First-principles data

Crystal & Symmetry & Method & Remark & Result \\
\hline
KCrP2Se4S3 & C2 & HSE06 & - & calculated smallest direct band-gap energy Eg,dir 2.66 eV \\
Mg3HgTe4 & No. 215 & GW (G₀W₀@r2SCAN) & - & calculated smallest direct band-gap energy Eg,dir 2.49 eV; Z factor at the valence band edge 0.77; quasi-particle pole strength at the conduction band bottom 0.79; calculated E_gap with SO coupling 2.24 eV; calculated minimum vertical band gap in the presence of SOC 2.24 eV \\
KCrF6 & No. 148 & HSE06 & - & calculated smallest direct band-gap energy Eg,dir 2.82 eV \\
K3CdBr5 & No. 140 & r2SCAN+rVV10 & - & calculated smallest direct band-gap energy Eg,dir 3.39 eV \\
TlBi2O4Cl & No. 123 & HSE06 & - & calculated smallest direct band-gap energy Eg,dir 2.98 eV; calculated E_gap with SO coupling 2.18 eV; calculated minimum vertical band gap in the presence of SOC 2.81 eV \\
NaRh(CO3)2 & R-3 & r2SCAN & - & calculated smallest direct band-gap energy Eg,dir 2.41 eV \\
Ba2HfVO6 & No. 139 & r2SCAN+U & - & calculated smallest direct band-gap energy Eg,dir 0.83 eV; calculated E_gap with SO coupling 0.82 eV \\
C14H6CaCuN2O8 & No. 14 & HSE06 & - & calculated smallest direct band-gap energy Eg,dir 3.79 eV \\
C15H11ClLiN3O4 & No. 2 & r2SCAN+rVV10 & - & calculated smallest direct band-gap energy Eg,dir 2.99 eV \\
Rb3Na2IrO6 & No. 12 & HSE06 & - & calculated smallest direct band-gap energy Eg,dir 1.00 eV \\
Y3AlVS7 & No. 173 & HSE06 & - & calculated smallest direct band-gap energy Eg,dir 2.44 eV \\
Cs2CeIn2As4 & No. 12 & r2SCAN+rVV10 & - & calculated smallest direct band-gap energy Eg,dir 0.69 eV \\
LiLuSe2 & No. 166 & HSE06 & - & calculated smallest direct band-gap energy Eg,dir 3.88 eV; calculated E_gap with SO coupling 2.37 eV; calculated minimum vertical band gap in the presence of SOC 3.77 eV \\
DyErCl6 & No. 5 & HSE06 & 4f levels left out & calculated smallest direct band-gap energy Eg,dir 6.12 eV \\
KZnNpS3 & Cmcm & HSE06 & - & calculated smallest direct band-gap energy Eg,dir 1.78 eV \\
CsRb2AsS4 & No. 121 & HSE06 & - & calculated smallest direct band-gap energy Eg,dir 3.31 eV; calculated E_gap with SO coupling 3.27 eV \\